DFT results

Ce-doped β-Ga2O3 (C2/m, 2.5% of Ga sites substituted, 9.5×10²⁰ cm⁻³), neutral dopants periodically arranged on sites with 6-fold oxygen coordination, undoped lattice constants from r2SCAN, SOC omitted | LAK on r2SCAN geometries (remark: not checked against measurements; dopant states pin the Fermi level, so the carrier count is an estimate) | mean energy of the second-lowest majority-spin Ce f level in the conduction band (above the valence band edge) 5.39 eV | bottom of the second-lowest majority-spin Ce f level in the conduction band (above the valence band edge) 5.19 eV | top of the second-lowest majority-spin Ce f level in the conduction band (above the valence band edge) 5.56 eV | filling of the second-lowest majority-spin Ce f level in the conduction band 0.0 % | share on Ce of the second-lowest majority-spin Ce f level in the conduction band 88 %
rhombohedral InGaZnO4 (R3m) with Ce substituting for 25% of the Ga (3.1×10²¹ dopants per cm³), crystalline, Ga and Zn in distinct layers, ordered neutral dopants, lattice constants fixed at pristine r2SCAN values, SOC neglected | DFT (r2SCAN) (remark: not checked against measurements; its carriers are neither clearly free nor bound) | mean energy of the second-lowest majority-spin Ce f level in the conduction band (above the valence band edge) 3.65 eV | bottom of the second-lowest majority-spin Ce f level in the conduction band (above the valence band edge) 3.00 eV | top of the second-lowest majority-spin Ce f level in the conduction band (above the valence band edge) 4.33 eV | filling of the second-lowest majority-spin Ce f level in the conduction band 0.0 % | share on Ce of the second-lowest majority-spin Ce f level in the conduction band 92 %